Simulation summary

Calculations on InAg4Sn in C2/m, #12 with PET-OMat-S (machine-learned potential) yield a shear modulus (Hill average) of 16.52 GPa, a Young's modulus (Hill average) of 45.91 GPa, a Poisson's ratio (Hill average) of 0.390, a longitudinal speed of sound in a polycrystal of 3.159 km/s, a transverse speed of sound in a polycrystal of 1.342 km/s and an elastic Debye temperature of 166.2 K. With PET-OMAD-S (machine-learned potential), we obtain for chalcopyrite AgAlSe2 in I-42d, #122 a shear modulus (Hill average) of 13.11 GPa, a Young's modulus (Hill average) of 36.63 GPa, an elastic constant C11 of 74.80 GPa, an elastic constant C12 of 54.95 GPa, an elastic constant C13 of 51.34 GPa and an elastic constant C33 of 69.15 GPa. Calculations on zinc-blende SiGe in F-43m (at 6 GPa) with PET-OMAD-S (machine-learned potential) yield a shear modulus (Hill average) of 46.86 GPa, a Young's modulus (Hill average) of 122.1 GPa, an elastic constant C11 of 146.5 GPa, an elastic constant C12 of 81.92 GPa, an elastic constant C44 of 60.18 GPa and a Poisson's ratio (Hill average) of 0.303. With Stillinger-Weber (force field), we obtain for Cd2Zn3Se3Te2 in R3m, #160 a shear modulus (Hill average) of 26.43 GPa, a Young's modulus (Hill average) of 69.12 GPa, an elastic constant C11 of 101.0 GPa, an elastic constant C12 of 44.06 GPa, an elastic constant C13 of 37.89 GPa and an elastic constant C33 of 97.45 GPa.